Calculated properties

According to DFT-LDA, a sheet of MgZnSn6O8 (remark: doubtful) has a valence band maximum below the vacuum level of 3.72 eV.
According to r2SCAN+SOC, La2Pd2Si3Ge (Amm2) (remark: doubtful: it includes the strain energy of another functional's geometry) has a formation energy of -0.91 eV/atom.
According to r²SCAN, InAl2Ga3PAs5 (Cm) has an average volume per atom of 23.3 Å^3/atom.
At the GGA-PBEsol level, the Al_Au⁰ defect in Sr2AuAl (R3m) (52-atom cell, from the pure elements) shows an E_form of 1.27 eV.